Calculated properties

Compound & System & Theory & Remark & Result \\
\hline
a-InGaZnO₄ at a low density of 5.53 g/cm³ & O atom (neighbours Zn at 1.96 Å (which has 4 O), In at 2.05 Å (6 O), In at 2.07 Å (6 O)), no defects, quench #8, broadening = 1 eV, energy calibrated to expt. ZnO peak & LAK with a full core hole on r2SCAN geometries & such values missed their lab check; a learned potential made the glass & oxygen K-edge XAS onset (0.25 Mb cross-section threshold) 531.24 eV; intensity-weighted mean energy of the O K-edge absorption (528–548 eV) 538.21 eV; oxygen K-edge absorption peak energy (1st of 3 peaks) 533.5 eV; absorption peak position E_peak at the O K edge (peak 2 of 3) 538.1 eV; E_peak (O K-edge absorption, peak 3 of 3) 540.4 eV \\
amorphous indium zinc oxide with an atomic In:Zn ratio of 5:1 & O atom (neighbours Zn at 2.04 Å (which has 4 O), In at 2.07 Å (5 O), In at 2.16 Å (6 O), In at 2.52 Å (6 O); 2.38 Å from the defect) at an O vacancy (charge +2; the missing O was bonded to 4 In; nearest metals In at 2.4 Å, In at 2.4 Å, In at 2.5 Å, In at 2.6 Å and Zn at 3.7 Å), 1 eV smearing, energy calibration from the experimental ZnO peak position & r2SCAN with a full core hole & such values missed their lab check; a learned potential made the glass & oxygen K-edge XAS onset (0.25 Mb cross-section threshold) 531.04 eV; intensity-weighted mean energy of the O K-edge absorption (528–548 eV) 538.40 eV; oxygen K-edge absorption peak energy (1st of 4 peaks) 532.9 eV; absorption peak position E_peak at the O K edge (peak 2 of 4) 535.5 eV; E_peak (O K-edge absorption, peak 3 of 4) 539.8 eV; location of the 4th of 4 maxima in the O K-edge absorption cross-section 544.8 eV \\
amorphous Ga-Zn oxide (Ga:Zn = 1:5) & O atom (neighbours Zn at 1.90 Å (which has 3 O), Zn at 1.92 Å (3 O), Zn at 1.97 Å (4 O), Zn at 2.08 Å (4 O); 2.61 Å from the defect) at an O vacancy (charge +2; the missing O was bonded to 1 Ga and 3 Zn; nearest metals Zn at 2.3 Å, Zn at 2.4 Å, Ga at 2.7 Å, Zn at 2.7 Å and Zn at 3.2 Å), 1 eV broadening, energy scale calibrated to ZnO's measured peak & r2SCAN with a full core hole & such values missed their lab check; a learned potential made the glass & oxygen K-edge XAS onset (0.25 Mb cross-section threshold) 532.67 eV; intensity-weighted mean energy of the O K-edge absorption (528–548 eV) 538.49 eV; oxygen K-edge absorption peak energy (1st of 2 peaks) 534.0 eV; absorption peak position E_peak at the O K edge (peak 2 of 2) 541.5 eV \\